DFT results

GGA-PBEsol predicts that a pyrite-type CuS2(001) slab (11.4 Å thin film) has an electron work function of 5.15 eV.

r²SCAN predicts that a tetragonal TiWRu2(110) slab in P4/mmm (8.4 Å thin film) has an electron work function of 4.68 eV.